Simulation summary

Compound  Theory  Longest Mo-H bond length within the adsorbate [Å]
MoH(EtCp)2 adsorbed on Mo(110)  rev-vdW-DF2  2.11